Simulation summary

Formula  Symmetry  Case  Theory  Remark  Result
aqueous-phase silicon–germanium bond oxidation of SiH(OH)2-GeH3 (a model cluster for SiGe) with H2O2 as the oxidant and F⁻ present  -  3 further explicit waters, etchant at 1 mol/L, its parts already together, multistep oxidation  PBE0-D3(BJ)/SMD//B3LYP-D4  this method missed its lab check; ωB97M-V's barriers for Ge and SiGe are far above those from measured etch rates  largest free energy barrier at 25 °C measured from the reactants or any preceding minimum 48.6 kJ mol⁻¹; base-10 logarithm of the per-bond Eyring rate in s⁻¹ at 25 °C and a pre-associated etchant concentration of 1 mol L⁻¹ 4.3
added boron atom in amorphous Ti42Si8N50  -  in one cell, at the most stable site, with nearby atoms N 1.43, N 1.46, Si 2.06, Ti 2.39, Ti 2.76 Å away, without zero-point energy  RPBE on rescaled r2SCAN geometries  not checked against measurements; a most stable site has a host atom moved to another place, and a lower one may have been missed; a learned potential made the glass  solution energy per atom at the lowest-energy site, referenced to α-rhombohedral B -0.59 eV
AlN (aluminum nitride)  -  defect pair of a silicon substitutional on aluminum and a vacant aluminum site, net spin 1 μB at charge -1 and 0 μB at charge -2, in a metastable form at charge -1  DFT-r2SCAN  such barriers missed their lab check, and real ones can be far lower  Eb,n (classical, CC diagram, q = -1 before capture) 1.68 eV; activation barrier for capture of an electron at charge -1, Marcus model 2.34 eV; Marcus barrier for valence-band hole capture by the -2 charge state 0.72 eV
monoclinic hafnium oxide  -  defect pair of a strontium substitutional on hafnium and a copper interstitial defect, charge +2, spin 1/2, about C1 symmetry  DFT-HSE06  -  net spin magnetization summed over all Cu sites 0.00 electrons; net spin magnetization summed over all Hf sites -0.03 electrons; net spin magnetization summed over all O sites 1.01 electrons; net spin magnetization summed over all Sr sites 0.02 electrons
near-interface Ga dangling bond (3 × N back bonds) with NH2 added, SiO2 on polar GaN faces  -  0.7 Å into the GaN from interface 1, the Ga face, (0001), of GaN against SiO2  DFT-r2SCAN  one site in one model; a lower structure may be missing; the passivant also bonds to other atoms; its depth differs with its charge; the same calculation in HSE06 missed its lab check  trap energy ET − EV for the +2/0 transition, with respect to the GaN valence band 0.07 eV
W (tungsten)  Im-3m  ordered substitutional alloy with Al occupying 1/16 of the W sites, neutral W15Al cell of symmetry Pm-3m  DFT-r2SCAN  -  mean lattice parameter ⟨a⟩ (host-cell basis) 3.159 Å
Ru  P63/mmc  Al-Cl pair (Al on Ru's site and Cl off-centre on a vacant Ru site), 96-atom host supercell  PBEsol on rescaled r2SCAN geometries  the same calculation in r2SCAN missed its lab check on indium's pairs in Cu and Ag; may include binding to the vacancy beside Cl; the interaction reaches far, so further shells and periodic images may matter  binding energy Eb in the most energetically favorable arrangement identified (positive values indicate attraction) 0.273 eV
oxidation of the Ge–Si bond in the SiGe cluster model Ge(SiH3)(OH)F-SiH3 by H2O2 in aqueous solution  -  3 further explicit waters, etchant at 1 mol/L, multistep oxidation  LC-ωPBE-D3(BJ)/SMD//B3LYP-D4  this method missed its lab check  G(reactant complex) − G(separated reactants) at 25 °C 21.0 kJ mol⁻¹; Gibbs free energy of the first intermediate (bond intact) relative to the separated reactants at 25 °C 77.8 kJ mol⁻¹; second-intermediate free energy ΔG measured from the separate reactants at 25 °C (bond ruptured, nothing bound in its place) 52.0 kJ mol⁻¹; Gibbs energy of the third transition state relative to the separated reactants (Ge-O forms, O-O breaks and 3 H transfers, 25 °C) 107.3 kJ/mol; G_rel of the product complex (25 °C, reference: infinitely separated reactants) -429.1 kJ mol⁻¹
Ta2N (ditantalum nitride)  P-31m  bound P–vacancy pair, with the vacancy on the N site,, the lowest of the inequivalent N sites  RPBE on rescaled r2SCAN geometries  not checked against measurements; the lowest interstitial has a host atom off its site, which may take a high barrier to reach; in the undisturbed crystal it would dissolve less, bind to vacancies more strongly and perhaps move faster  log10 of the vacancy concentration per host atom required to trap 50% of the P at 100 °C -29.4; log10 of the vacancy concentration per host atom required to trap 50% of the P at 400 °C -16.2; log10 of the vacancy concentration per host atom required to trap 50% of the P at 800 °C -10.1
adsorbed CH3 on CoAl(110) (mixed Al/Co termination, CH2CHCH2 precoverage 3.3 nm⁻²)  -  0.91 nm² cell  rev-vdW-DF2  this method missed its lab check on clean surfaces  adsorption energy E_ads (negative = bound) -2.29 eV; change in adsorption energy relative to the clean surface (positive = weaker binding) 0.01 eV
elementary step N2_ads → 2 N_ads at the Si-terminated Mo5Si3(110) surface  -  -  rev-vdW-DF2  this method missed its lab check  activation energy (Ea) relative to the adsorbed reactant state 1.27 eV; Ea,app (from the gas-phase reactant) 0.78 eV
Pca2_1 Hf0.5Zr0.5O2 (100) slab in vacuum (3 cation layers)  -  polar axis c, Hf and Zr in alternate planes, bare  r2SCAN+rVV10  this method missed its lab check; it may have no barrier to the lower form; only metastable  percent change in the distance between cation planes 1 and 2 with respect to the bulk (counting from the positively polarized surface) 2.0 %; percent change in the distance between cation planes 2 and 3 with respect to the bulk (counting from the positively polarized surface) -0.7 %
rhombohedral yttrium oxyfluoride  -  selenium substitutional on oxygen  G0W0 from r2SCAN + r2SCAN relaxation energies  an unsure finite-size correction; the host's gap may be too narrow; a doubtful quasiparticle; not converged with the cell's size; not checked against measurements  (+4/+2) level relative to the valence band maximum 1.88 eV
bare GaAs(110) surface  -  surface Ga atom (bonded to 3 As, and to N of the adsorbate; 0.2 Å below the adsorbate-free surface's top heavy atom) beside intact adsorbed HfCp(NMe2)3, coverage 0.74 per nm²  r2SCAN ΔSCF on r2SCAN+rVV10 geometries  its lab check passed, but had no case like this; its calibration, in a metal, may not carry over  BE(Ga 2p3/2) relative to E_vac of the surface prior to adsorption (single-line experimental calibration) 1121.71 eV
wurtzite GaN with Sr on 12.5% of the cation sites and Ge on 12.5% of the cation sites  -  stress-free, one quasi-random Ga36Sr6Ge6N48 cell  HSE06 on r2SCAN+rVV10 geometries  this method missed its lab check  theoretical bandgap energy (counting any defect levels) 1.8 eV
Ga-Zn-O in the amorphous phase (Ga:Zn at. ratio 1:5)  -  O atom (bonded to 1 Ga and 2 Zn; 2.92 Å from the defect) at an O vacancy holding one H (charge +1; as H on metal; the missing O was bonded to 4 Zn; nearest metals Zn at 1.6 Å, Zn at 2.0 Å, Zn at 2.1 Å, Zn at 2.9 Å and Zn at 3.5 Å)  DFT-r2SCAN  such values missed their lab check; a learned potential made the glass  ¹⁷O NMR quadrupolar coupling parameter C_Q 5.43 MHz; quadrupolar asymmetry parameter ηQ 0.38
clean monoclinic ZrO2(-111) surface  -  band of the antisymmetric Zr-O stretch of O bonded to Hf and three Zr (mixed with the Zr-O stretch of O bonded to Hf and two Zr; one mode per cell) at the reacting site after the step HfCl3* → HfCl2* + Cl* (earlier: HfCl4 dissociates at its bond to Cl), 1.3 nm² cell  r2SCAN+rVV10  the product may have lower forms; less sure, as it couples to atoms that were held  weight of the assigned motion in the band 51 %
CH3CHCH2 on the (100) surface of rhodium  -  -  rev-vdW-DF2  -  nearest surface Rh distance from adsorbate C 2.13 Å; longest C-H bond length in the adsorbate 1.12 Å; length of the longest C-C bond within the adsorbed species 1.51 Å
hexagonal boron nitride  -  defect pair of a magnesium substitutional on boron and an oxygen substitutional on nitrogen, at the measured lattice, charge 0, atom: O with 2 B at 1.41 Å and 1 Mg at 1.92 Å, part of the defect  PBEsol ΔSCF on r2SCAN geometries  such values missed their lab check  O 1s core-level shift with respect to O_N in the +1 charge state -2.86 eV
reaction Ir(EtCp)(cod)* → Ir(EtCp)* + cod* on Ir(111) precovered with 5.6 CO per nm²  -  1.61 nm² cell, cod: 1,5-cyclooctadiene  harmonic transition-state theory on r2SCAN+rVV10//rev-vdW-DF2  the same calculation in rev-vdW-DF2 missed its lab check on clean surfaces' barriers; the barrier may be too high, as the path starts above the reactants' lowest state; DFT didn't follow the whole path; may be too fast, as any rise to the separated fragments isn't counted  log10 kf(200 °C) in s⁻¹ -8.1; log10 kf(300 °C) in s⁻¹ -4.4; log10 kf(400 °C) in s⁻¹ -1.9; log10 of the probability of reaction per impinging gas molecule at 300 °C, provided the layer does not block it -7.7
amorphous multicomponent oxide with In, Ga and Zn cations in a mole ratio of 1:2:1  -  O atom (bonded to 1 Ga and 3 Zn at 1.89 to 2.12 Å), defect-free, quenched sample 5  HSE06 on r2SCAN geometries  such values missed their lab check; a learned potential made the glass  ¹⁷O NMR quadrupolar coupling parameter C_Q -3.37 MHz
HfSiO4  I41/amd  N on O's site next to Y on Hf's site, charge 0, spin 1, about Cs symmetry, nucleus: O with 1 Si at 1.58 Å, 1 Hf at 2.13 Å and 1 Y at 2.38 Å, 2.61 Å from the atom with the most spin  r2SCAN on HSE06 geometries  -  quadrupolar coupling constant χ of oxygen-17 -2.88 MHz; site spin magnetisation (Voronoi-cell integration) 0.048 electrons
amorphous In-Zn oxide (In:Zn = 1:2)  -  Zn atom (neighbours O at 1.93, 1.94, 2.01 and 2.05 Å; nearest metal Zn at 2.85 Å; 2.39 Å from the defect) at interstitial H (charge +1; as a hydroxyl; nearest metals Zn at 2.4 Å, Zn at 2.4 Å, Zn at 2.5 Å, Zn at 2.6 Å and In at 2.8 Å)  DFT-r2SCAN  such values missed their lab check; a learned potential made the glass; the sign means little, as η is near 1  ⁶⁷Zn C_Q -22.8 MHz; quadrupolar asymmetry parameter ηQ 0.94
the aqueous cleavage of the Si-H bond of Si-H at a corner of a ten-atom cage cut from silicon and capped with H, as on a (111) face (a cluster model of silicon) by water (helped by H3PO4)  -  3 further explicit waters, etchant at 1 mol/L, associative path  ωB97M-V/C-PCM//B3LYP-D4  this method missed its lab check; in ωB97M-V/SMD it lies below a neighboring minimum, so is no barrier from that side  Gibbs free energy of the first transition state (Si-O bond formation and H transfer) relative to the separated reactants at 25 °C 154.2 kJ mol⁻¹